Compound; Space group; Functional; Remark; Result
YGaS₃; Ama2; r2SCAN+rVV10; -; "effective hole mass parallel to b 0.66 m0; a-axis hole effective mass 2.2 m0; hole effective mass along the c axis 4.2 m0"
BaIr₂GeB; I4mm; DFT (r2SCAN); -; "modulus of rigidity 57.6 GPa; Young's modulus (Y) 143 GPa; Poisson's ratio (μ) 0.24; ρ_calc 10.3 g/cm3; bulk modulus 83.6 GPa; elastic anisotropy index Aᵁ 1.2"
Na₃Cd₄F₁₂; Im3̄; DFT (r2SCAN); -; "nearest-neighbour bond length d(Cd–F) 2.19 Å; nearest-neighbour bond length d(Na–F) 2.26 Å"
RbThSe₂Cl; P2₁/m; r2SCAN+rVV10; -; "m* of holes at 5° from the c-axis 2.4 m0; effective hole mass parallel to b 3.2 m0; hole effective mass at 5 degrees from the direction perpendicular to the bc plane 9.7 m0"
La₂Rh₄Bi₃; Cmce; DFT (r2SCAN); -; interband ε_2 averaged over 800–2500 nm 37
CsLiCl₂; C2/c; r2SCAN+rVV10; -; "modulus of rigidity 8.2 GPa; Young's modulus (Y) 21.4 GPa; Poisson's ratio (μ) 0.30; ρ_calc 3.03 g/cm3; bulk modulus 17.0 GPa; elastic anisotropy index Aᵁ 1.5"
LiMnInCl₄; P2₁/m; hybrid DFT (HSE06); -; calculated band gap 4.40 eV
Rb₂Co(SO₄)₂·6H₂O; P2₁/c; hybrid DFT (HSE06); -; calculated band gap 5.13 eV
BiF₅; I4/m; r2SCAN+rVV10; -; "electron mass m* in the basal (ab) plane 1.1 m0; electron effective mass m_e* along the c direction 0.82 m0"
KTlCa₂F₈; Pmmm; DFT (r2SCAN); -; "number of electrons in occupied 3p states per K atom 6.0; band center ε_3p − E_VBM of occupied K states -8.98 eV; number of electrons in occupied 6s states per Tl atom 0.7; band center ε_6s − E_VBM of occupied Tl states -5.35 eV; number of electrons in occupied 6p states per Tl atom 0.5; band center ε_6p − E_VBM of occupied Tl states -3.38 eV"
RuInSn; P4/nmm; DFT (r2SCAN); -; "real dielectric function ε_1(633 nm) 8.3; Im(ε) at 633 nm 15"
Y2FeCoSi2; P-4m2; DFT (r2SCAN); metallic, and in good metals electrons carry most of the heat; "Pugh ratio (K/G) 1.37; v_l 5.74 km s⁻¹; shear sound velocity 3.49 km s⁻¹; average acoustic velocity 3.85 km s⁻¹; θ_D 441 K; amorphous limit of the lattice thermal conductivity 1.0 W/m·K"